Computed values

Ga3AuSc2(11-20) surface (No. 156), 8.6 Å thick layer | r2SCAN meta-GGA | D(E) averaged from about 0.2 eV below to about 0.2 eV above EF 0.598 states/eV per atom